We ran LDA on scandium chromium arsenide (ScCrAs₂) (R3̄m, no. 166) and found that its theoretical energy gap is 0.00 eV. When FPuS (P4/nmm, no. 129) is calculated with PBEsol+U, the theoretical energy gap is 0.90 eV. We ran LDA (VWN) on CrRh₃ intermetallic (Pm3̄m, no. 221) and found that its theoretical energy gap is 0.00 eV. When gold tin indium selenide (AuSnInSe₃) (Cmcm, no. 63) is calculated with GW (G0W0 from PBE), the theoretical energy gap is 0.71 eV. We ran r2SCAN on niobium palladium platinum germanide (Nb₄PdPt₃Ge₄) (Pm, no. 6) and found that its theoretical energy gap is 0.00 eV. When a (110) thin film of ZrAu₂ intermetallic (thickness ≈ 10 Å) is calculated with PBEsol, the theoretical energy gap is 0.00 eV. We ran HSE06 on a (001) slab of chromium palladium arsenide (CrPdAs) (Pnma, no. 62) (7.5 Å thick film) and found that its theoretical energy gap is 0.00 eV. When AsB₄Ga₂Sb₅ (Pmm2, no. 25) is calculated with BEEF-vdW, the theoretical energy gap is 0.00 eV. We ran HSE06 on iron nickel phosphide (FeNi₃P₂) (C2/c, no. 15) and found that its theoretical energy gap is 0.00 eV. When a (001)-oriented AsScSe surface (Pnma, no. 62) (4.5 Å thick film) is calculated with r2SCAN+D3(BJ)-ATM, the theoretical energy gap is 0.47 eV. When a (010)-oriented AsGaInN surface (Cm, no. 8) (7.4 Å thick film) is calculated with r2SCAN, the theoretical energy gap is 0.27 eV. We ran HSE06 on a (10-10) film of Y3NiIn5 (about 13 Å thick (on the ordered crystal's own axes)) and found that its theoretical energy gap is 0.00 eV.